{"compound": "trigonal SiO2", "space_group": "P3_121", "system": "α-quartz structure, in hydrostatic tension", "method": "DFT-r2SCAN", "remark": "the structure may change to another form before the highest stress", "stiffness of the softest long-wavelength acoustic mode at 18% mean linear strain [GPa]": 49.9}